Calculated properties

r2SCAN+rVV10 gives Al3 In1 Li12 Sb8 (P4̄, tetragonal) a shear modulus of 26 GPa and a Young's modulus of 64 GPa. r2SCAN+rVV10 predicts that Bi2 Na6 O1 (C2/c, monoclinic) has a shear modulus of 13 GPa and a Young's modulus of 33 GPa. PBEsol gives ThPt12 (I4/mmm) a shear modulus of 47 GPa and a Young's modulus of 132 GPa. r2SCAN predicts that OsBe4Ge (F-43m) has a shear modulus of 89 GPa and a Young's modulus of 231 GPa. r2SCAN gives Hf1 N5 Ti5 (C2/m, monoclinic) a shear modulus of 142 GPa and a Young's modulus of 358 GPa. r2SCAN predicts that La1 O3 Y1 (R3̄, rhombohedral) has a shear modulus of 49 GPa and a Young's modulus of 130 GPa. r2SCAN predicts that Al1 Ca2 Fe1 O6 (P2₁/c, monoclinic) has a shear modulus of 106 GPa and a Young's modulus of 269 GPa. r2SCAN gives K4 Pd3 Se2 (P3̄m1, trigonal) a shear modulus of 14 GPa and a Young's modulus of 35 GPa.